DFT results

gas-phase electron-impact dissociative ionization e + W(CO)(NH3) → W(NH3)⁺ + CO + 2e | ωB97M-V//ωB97X-D3(BJ) (remark: not checked against measurements) | thermochemical threshold Eth(0 K) 7.53 eV
gas-phase dissociative electron attachment e⁻ + Si(tBu)F2 → Si(tBu)F⁻ + F | r2SCAN-D4//ωB97X-D3(BJ) (remark: not checked against measurements) | thermochemical threshold Eth(0 K) 4.72 eV
dissociative (e,2e) reaction of gas-phase GaHI2 leading to neutral GaHI and the I⁺ ion | r2SCAN-D4//ωB97X-D3(BJ) (remark: not checked against measurements) | thermochemical threshold Eth(0 K) 13.38 eV
the gas-phase dissociative ionization e⁻ + SnF4(PMe3) → SnF3(PMe3)⁺ (as loosely held pieces) + F + 2 e⁻ | r2SCAN-D4//ωB97X-D3(BJ) (remark: not checked against measurements) | thermochemical threshold Eth(0 K) 9.96 eV